Computed values

We ran r2SCAN on a (010) slab of TaPO (space group P21/c) (8.5 Å thick) and found that its mean density of states in a window of roughly ±0.2 eV centred on E_F is 0.265 states/eV per atom.

We ran PET-OMat-S (machine-learned potential) on InGa2Al3P6 (space group Cm) and found that its B_0 is 76 GPa.

When NbWMo2 (space group Cmmm) is calculated with PBEsol, the lattice parameter along the a axis is 3.160 Å, the unit cell dimension b is 4.485 Å, the c lattice constant is 8.956 Å, the ρ_calc is 12.26 g/cc, the mean nearest-neighbour distance is 2.711 Å and the shortest interatomic distance is 2.701 Å.

When As substituting for Ge (next to 2 Si and 2 Sn) in SnSi3CGe3 (space group Pm) (8.33% As doping) is calculated with LDA, the mean density of states in a window of roughly ±0.4 eV centred on E_F is 0.154 states/eV per atom.

When a neutral missing As atom in CaBe2As2 (space group P-3m1) (cell size N_atoms = 45) is calculated with PBE (remark: doubtful), the net magnetic moment of the simulation cell (spin only) is 0.490 Bohr magnetons and the maximum local spin moment is 0.011 Bohr magnetons.

We ran PBEsol on a (311) slab of body-centered cubic niobium metal (5.5 Å thick) and found that its specific surface energy is 2.80 J m-2. In the lab, Nb (Im-3m) shows a mean surface energy of 2.1 J/m² (high temperature, near melting point).

We ran r2SCAN on HfNbB4 (space group Immm) (remark: doubtful: it includes the strain energy of another functional's geometry) and found that its formation energy referenced to the P6/mmm phases of HfB2 and NbB2 is -10.27 meV/atom.

We ran PBE on the (100) surface of YFe2Si2 (space group I4/mmm) (3.9 Å film) (remark: doubtful) and found that its WF is 4.29 eV.

When Fe3CoNi2 (space group P4/mmm) is calculated with PBEsol, the mean density of states in a window of roughly ±0.4 eV centred on E_F is 1.013 states/eV per atom, the spin polarization around the Fermi energy is -27.84 % and the maximum local spin moment is 2.586 Bohr magnetons.

We ran PBEsol on a (11-20) slab of SrZn2AsSb (space group P3m1) (4.3 Å thick) and found that its mean nearest-neighbour distance is 2.623 Å, its z_max − z_min of the slab's atomic positions is 2.909 Å and its shortest interatomic distance is 2.428 Å.

When Ag2Nb4O11 (space group R3c) is calculated with PBEsol, the formation energy is -2.28 eV/atom.

When a neutral Sr-on-Ca antisite in SrCaTi2O6 (space group I-42m) (40-atom cell, from the pure elements) is calculated with PBEsol, the formation energy E_f is -0.09 eV.

When N substituting for C (site 1 of 4) in HfSi5C4Ge2 (space group Pmm2) (12.5% N) is calculated with LDA (remark: doubtful: the cells may differ in a second way, such as a distortion that only some of them made, so their differences needn't come from the stated change), the mean density of states in a window of roughly ±0.4 eV centred on E_F is 0.229 states/eV per atom.

We ran LDA on a (111) slab of CaF2-type nickel disilicide (9.4 Å thick) and found that its WF is 4.72 eV. Experimentally, NiSi2 (Fm-3m) has a work function of 5.03 eV.

We ran LDA on a neutral missing Zr atom in ordered Hf0.5Zr0.5O2 (space group P-421m) (24-atom cell, μ_i = μ_i(pure element)) (remark: doubtful: it includes the strain energy of another functional's geometry) and found that its formation energy E_f is 17.53 eV.

When a neutral missing Ga atom in In3GaAsSb3 (space group Pmm2) (32-atom cell, μ_i = μ_i(pure element)) is calculated with SevenNet-0 (machine-learned potential), the formation energy E_f is 1.44 eV.